Compound & System & Theory & Remark & Result \\
\hline
elementary step (CH$_3$)$_3$CNH$_2$* + O* → CH$_3$C(CH$_2$)(CH$_3$)NH$_2$* + OH* on Ru(0001) & - & optB88-vdW//rev-vdW-DF2 & not checked against measurements & reaction energy (each species adsorbed separately) 0.54 eV \\
the reaction RhCl(CO)* → RhCl* + CO* on Rh(111) precovered with 3.0 Cl per nm² & 1.01 nm² cell & optB88-vdW//rev-vdW-DF2 & this method puts whole depositions too far uphill & reaction energy (each species adsorbed separately) 0.55 eV \\
the reaction Al(CH3CH(CH2)CH3)3I* → Al(CH3CH(CH2)CH3)3* + I* on Al-terminated Al3Ta(110) & - & r²SCAN+rVV10//rev-vdW-DF2 & this method puts whole depositions too far uphill & reaction energy (each species adsorbed separately) -0.14 eV \\
a-SiO$_2$ slab with 4.1 surface OH per nm² & reaction [C4H9O3P]H* + Hf(MeCp)2Me(OMe) → [C4H9O3P]Hf(MeCp)2(OMe)* + CH4 (Hf(MeCp)2Me(OMe) = methoxo(methyl)bis(methylcyclopentadienyl)hafnium) at a full inhibitor layer of butylphosphonic acid (bound by BuPO3H2 + OH* → PC4H10O3* + H2O; 3.4 per nm²), simulation cell cross-section 1.45 nm² & optB88-vdW//r²SCAN+rVV10 & not checked against measurements; a spectator ligand has slipped on or left its metal; one patch of a glass that a learned potential made; the separated products may be too high; the slab has a lower form & reaction energy (from the separated reactants to the separated products) -1.58 eV \\